Computed values

KS (P63/mmc) was studied in DFT-PBE, where its computed minimum direct energy gap equals 1.569 eV. Cu3Se2 (P4mm) was studied in PET-OMAD-S (machine-learned potential), where its bulk elastic modulus equals 79 GPa. Within DFT-PBE, Co3Ag2Cu (P3m1) ((0001) biaxial strain, ε = -0.8%) is found to have an atomic volume of 13.4 Å³/atom. Within DFT-PBE, NaLi2CuS2 (P-6m2) is found to have an effective mass of electrons of 0.13 mₑ.